Simulation summary

Compound	Space group	Functional	Volume-normalized absorption cross section of a small nanosphere in water (400–700 nm) [μm²/μm³]	Volume-normalized absorption cross section of a small nanosphere in water (700–1350 nm) [μm²/μm³]
ScNiPb	P-62m	r2SCAN	11	3.6
LaMg10Zn2	Fmmm	r2SCAN	11	2.5
CaCu2Si2	P4/nmm	r2SCAN	24	6.2
CaYPd	I4mm	r2SCAN	39	6.3
Zr3Ga5	Cmcm	r2SCAN	11	4.9
Ti4PdPt	P4/mmm	r2SCAN	15	4.1
SrYCuSi3	Fmmm	r2SCAN	13	5.6
ordered IrGa0.2Al0.8	P4/mmm	r2SCAN	15	6.3